[mBEEF] MgAg₂Ga₅ (Pbam, no. 55): density of states within about 0.4 eV of the Fermi level = 0.327 states/eV per atom
[r2SCAN] PtPd₃P (C2/m, no. 12), Ir substituting for Pt (Ir(Pt)), substituted fraction x = 1/6: density of states within about 0.4 eV of the Fermi level = 0.473 states/eV per atom
[r2SCAN] (101̄0) Mg₆Ir₂Ag surface (P3̄m1, no. 164), 7.9 Å thin film: calculated band gap = 0.00 eV
[PBEsol+DMFT] NbO (Pm-3m), Zn substituting for Nb, 1 in 12: largest lasting moment of a d shell in the paramagnet = 0.120 μB, largest instantaneous moment of a d shell = 1.583 μB
[r2SCAN0] LuF3 (Pm-3m), neutral Lu vacancy, 32-atom cell (remark: doubtful): calculated widest gap near the Fermi level = 5.093 eV
[r2SCAN+D3(BJ)] Ti₂NbSi₆ (C222, no. 21): density of states within about 0.2 eV of the Fermi level = 0.282 states/eV per atom
[r2SCAN] Zr₃Pd₁₂In (P4/mmm, no. 123): lattice constant a = 3.999 Å, lattice constant c = 15.99 Å
[r2SCAN] Ir₆Al₂B (Fm3̄m, no. 225): density of states within about 0.2 eV of the Fermi level = 0.516 states/eV per atom
[PET-OMAD-S (machine-learned potential)] Zn₂CdHg₂Se₂Te₃ (Cm, no. 8): formation energy = -0.34 eV per atom
[HISS+SOC] (110) BaSnNb₂O₈ surface (C2/m, no. 12), 10.0 Å thin film: calculated band gap = 6.30 eV
[OFR2] Ba2AgGa3 (Fmmm): density of states within about 0.4 eV of the Fermi level = 0.691 states/eV per atom
[LDA] Hf3S2Se3Te (Cm), sheet, 1 layer (remark: doubtful): electron affinity = 5.11 eV